Mn2 Si1 Ti1 (space group Fm3̄m) | DFT (r2SCAN) | shear elastic modulus 105 GPa | Young's modulus of elasticity 270 GPa
Cs1 Hf16 Sb9 Si16 Te7 (space group Cm) | r2SCAN+rVV10 | shear elastic modulus 30 GPa | Young's modulus of elasticity 73 GPa